Calculated properties

Tl₃GaF₆ in Fm3̄m, cubic
functional: DFT (r2SCAN)
net magnetization: 0.00 Bohr magnetons per atom